{"compound": "copper dialuminide (CuAl2)", "space_group": "I4/mcm, no. 140", "system": "freestanding NW (wire axis ∥ [100], D = 1.35 nm), 60 atoms/cell, cell formula Al40Cu20, 300 K, I ∥ wire axis", "method": "r²SCAN", "remark": "not checked against measurements; partly reconstructed from the ideal cut; the k-mesh may miscount a channel", "ballistic conductance [G₀]": 7.86, "ballistic conductance per cross-sectional area [×10¹⁵ S/m²]": 0.424, "ratio to the bulk's ballistic conductance per area": 0.457, "ratio to the bulk's conductivity (at the same constant relaxation time)": 0.229}
{"compound": "trimolybdenum silicide (Mo3Si)", "space_group": "Pm-3n, no. 223", "system": "freestanding NW (wire axis ∥ [111], D = 0.42 nm), 8 atoms/cell, cell formula Mo6Si2, 300 K, I ∥ wire axis", "method": "PBEsol + non-self-consistent spin-orbit coupling on rescaled r²SCAN geometries", "remark": "not checked against measurements; partly reconstructed from the ideal cut", "ballistic conductance (Fermi level shifted by -0.2 eV) [G₀]": 0.128, "ballistic conductance (Fermi level shifted by -0.1 eV) [G₀]": 0.0030, "ballistic conductance (Fermi level shifted by +0.1 eV) [G₀]": 0.0054, "ballistic conductance (Fermi level shifted by +0.2 eV) [G₀]": 0.207}
{"compound": "MoSi2", "space_group": "I4/mmm", "system": "free-standing 1.28 nm diameter [001] nanowire, 75 atoms per repeat, as Mo25Si50, 300 K, current along the wire", "method": "PBEsol on rescaled r²SCAN geometries", "remark": "not checked against measurements; functionals differ widely on its moments; its moments gain little, and may vanish with more k-points; the k-mesh may miscount a channel", "ballistic conductance [G₀]": 6.63, "ballistic conductance per cross-sectional area [×10¹⁵ S/m²]": 0.403, "ratio to the bulk's ballistic conductance per area": 2.86, "ratio to the bulk's conductivity (at the same constant relaxation time)": 1.76}
{"compound": "WSi2", "space_group": "I4/mmm", "system": "free-standing 0.77 nm diameter [001] nanowire, 27 atoms per repeat, as W9Si18, 300 K, current along the wire", "method": "PBEsol on rescaled r²SCAN geometries", "remark": "not checked against measurements; the k-mesh may miscount a channel; run without spin, though it may be magnetic", "ballistic conductance [G₀]": 8.40, "ballistic conductance per cross-sectional area [×10¹⁵ S/m²]": 1.40, "ratio to the bulk's ballistic conductance per area": 9.31, "ratio to the bulk's conductivity (at the same constant relaxation time)": 5.92}